{"compound": "titanium cobalt germanide (TiCoGe2)", "space_group": "P4/nmm, No. 129", "system": "(100)-oriented surface, 7.4 Å thick layer", "method": "hybrid DFT (HSE06)", "electron work function [eV]": 4.33}
{"compound": "Po1 Y1", "space_group": "Fm-3m, No. 225", "system": "(10-10)-oriented surface, 7.6 Å thick layer", "method": "TM", "electron work function [eV]": 3.62}
{"compound": "cobalt palladium silicide (Co2PdSi2)", "space_group": "P4/mbm, No. 127", "system": "(100)-oriented surface, 13.2 Å thick layer", "method": "DFT-PBEsol", "electron work function [eV]": 4.91}
{"compound": "LaYRuPd", "space_group": "F-43m", "system": "(110) surface, 9.9 Å film", "method": "r2SCAN+SOC", "electron work function [eV]": 3.22}
{"compound": "hafnium silicide (Hf3Si)", "space_group": "I-4, No. 82", "system": "(100)-oriented surface, 10.8 Å thick layer", "method": "hybrid DFT (HSE06)", "electron work function [eV]": 3.63}
{"compound": "niobium nickel arsenide (NbNiAs)", "system": "thin film exposing the (100) face, roughly 9 Å in thickness, outermost As sites occupied by P", "method": "DFT-PBEsol", "electron work function [eV]": 4.90}
{"compound": "Ir5Pt", "space_group": "P4/mmm", "system": "(110) surface, 7.7 Å film", "method": "HISS", "electron work function [eV]": 5.91}
{"compound": "Ba-Pt compound Ba2Pt", "system": "thin film exposing the (11-20) face, roughly 9 Å in thickness, outermost Pt sites occupied by Cu", "method": "DFT (r2SCAN)", "electron work function [eV]": 2.43}